Compound; Space group; Theory; DOS within ~0.2 eV of E_F [states/eV per atom]
tetragonal TaAlN; P4/nmm; DFT-PBEsol; 0.379
monoclinic Hf2ZrTiN4; C2/m; DFT-r2SCAN; 0.361